Simulation summary

## HfO2:Sc (Pca2₁, 6.25% cation-site substitution, 1.56% of O sites vacant for charge balance), stress-free, one quasi-random Hf30Sc2O63 cell, uniform polarization reversal with oxygen crossing the cation planes, through Pbcm
HSE06 on r2SCAN+rVV10 geometries results
remark: not checked against measurements
energy barrier to polarisation reversal, ΔEb: 193.8 meV per formula unit

## (0001) face of beta-Si3N4 carrying 6.0 OH and 6.0 NH groups per square nanometer, etch step (*N)2(*NH)SiF + HF(g) + HF(g) → (*N)(*NH)SiF2 + *NH + HF(g) (HF breaking the Si-N back bond (to *N), with a second HF as the proton's relay), 1.50 nm² cell
RPBE//r2SCAN+rVV10 results
remark: r2SCAN+rVV10 missed its lab check on barriers; the surface is metastable, as it has a lower form
activation barrier relative to the adsorbed reactants: 1.05 eV
barrier height relative to the separated reactants: 0.86 eV
reverse barrier height measured from the adsorbed product state: 0.18 eV

## a-InGaZnO4 model prepared by cooling at 3 K/ps, In atom (with a share of the trapped electrons; neighbours O at 2.07, 2.15, 2.25 and 2.35 Å; nearest metal In at 2.80 Å; 2.66 Å from the defect) at interstitial H (charge -1; as a hydroxyl; nearest metals Ga at 2.4 Å, Ga at 2.5 Å, Zn at 2.5 Å, Ga at 2.6 Å and In at 2.7 Å)
r2SCAN ΔSCF results
remark: not checked against measurements; a learned potential made the glass; metals trap two of the electrons, and in HSE06 such forms are almost never as stable as charge +1; includes a lasting rearrangement of the glass; without the cell's charged background, about 0.2 eV higher per unit of positive charge
In 3d core-level binding energy shift relative to the In average in the defect-free film: -0.34 eV

## O2 dissociation (O2* → 2 O*) on Rh(111) with 2.0 preadsorbed CH2CHCH2 per nm², 1.01 nm² cell
RPBE//rev-vdW-DF2 results
forward barrier Ea,fwd, referenced to the adsorbed reactant: 0.09 eV
reverse activation barrier from the separately adsorbed products: 2.67 eV